With r²SCAN, we obtain for Ti₄Mo₃Pd (Pmmm, orthorhombic) an interband ε2 at 0.5 eV of 109, an interband ε2 at 0.75 eV of 58, an interband ε2 at 1 eV of 44, an interband ε2 at 1.25 eV of 34, an interband ε2 at 1.5 eV of 26 and an interband ε2 at 2 eV of 23. Calculations on CaAu4Zn2Ga (R-3m) with r²SCAN yield an interband ε2 at 3 eV of 6.1 and an interband ε2 at 5 eV of 4.4. With r²SCAN, we obtain for SrCa4Mg5 (P4/mmm) an interband ε2 at 3 eV of 5.0 and an interband ε2 at 5 eV of 1.8. Calculations on ZnGa2Al (P4/mmm) with r²SCAN yield an interband ε2 at 3 eV of 5.7 and an interband ε2 at 5 eV of 1.0. Calculations on MgCoNi (Imma, orthorhombic) with r²SCAN yield an interband ε2 at 3 eV of 9.7 and an interband ε2 at 5 eV of 7.3. Calculations on Ba₅AuIn₄ (P4/mmm, tetragonal) with r²SCAN yield an interband ε2 at 3 eV of 4.3 and an interband ε2 at 5 eV of 3.7. Calculations on Sc4PtSnO (Cmcm) with r²SCAN yield an interband ε2 at 0.5 eV of 31, an interband ε2 at 0.75 eV of 32, an interband ε2 at 1 eV of 28, an interband ε2 at 1.25 eV of 22, an interband ε2 at 1.5 eV of 17 and an interband ε2 at 2 eV of 19. Calculations on Sr₂ScAu₄Ga₃ (P-4m2, tetragonal) with r²SCAN yield an interband ε2 at 0.5 eV of 72, an interband ε2 at 0.75 eV of 56, an interband ε2 at 1 eV of 37, an interband ε2 at 1.25 eV of 21, an interband ε2 at 1.5 eV of 25 and an interband ε2 at 2 eV of 15. With r²SCAN, we obtain for Mg₃Pd₂Ga₃ (Cmcm, orthorhombic) an interband ε2 at 0.5 eV of 107, an interband ε2 at 0.75 eV of 63, an interband ε2 at 1 eV of 42, an interband ε2 at 1.25 eV of 31, an interband ε2 at 1.5 eV of 21 and an interband ε2 at 2 eV of 12. With r²SCAN, we obtain for YPt4CuGa2 (R-3m) an interband ε2 at 3 eV of 11 and an interband ε2 at 5 eV of 6.5. With r²SCAN, we obtain for La5RuSi2 (Pbam) an interband ε2 at 3 eV of 16 and an interband ε2 at 5 eV of 8.7. With r²SCAN, we obtain for CaCu₂Zn₂ (I4/mmm, tetragonal) an interband ε2 at 3 eV of 4.8 and an interband ε2 at 5 eV of 3.8. Calculations on La₂NiPt₆Ge (C2/m, monoclinic) with r²SCAN yield an interband ε2 at 0.5 eV of 49, an interband ε2 at 0.75 eV of 35, an interband ε2 at 1 eV of 37, an interband ε2 at 1.25 eV of 36, an interband ε2 at 1.5 eV of 33 and an interband ε2 at 2 eV of 25. With r²SCAN, we obtain for CaPd₄P₂ (P4₂/mnm, tetragonal) an interband ε2 at 0.5 eV of 91, an interband ε2 at 0.75 eV of 67, an interband ε2 at 1 eV of 36, an interband ε2 at 1.25 eV of 23, an interband ε2 at 1.5 eV of 21 and an interband ε2 at 2 eV of 13. Calculations on CaPdCu4 (F-43m) with r²SCAN yield an interband ε2 at 0.5 eV of 4.6, an interband ε2 at 0.75 eV of 47, an interband ε2 at 1 eV of 89, an interband ε2 at 1.25 eV of 39, an interband ε2 at 1.5 eV of 18 and an interband ε2 at 2 eV of 14. Calculations on ordered Ta₁.₅Nb₀.₅Fe (P4/mmm, tetragonal) with r²SCAN yield an interband ε2 at 0.5 eV of 90, an interband ε2 at 0.75 eV of 67, an interband ε2 at 1 eV of 61, an interband ε2 at 1.25 eV of 43, an interband ε2 at 1.5 eV of 33 and an interband ε2 at 2 eV of 21.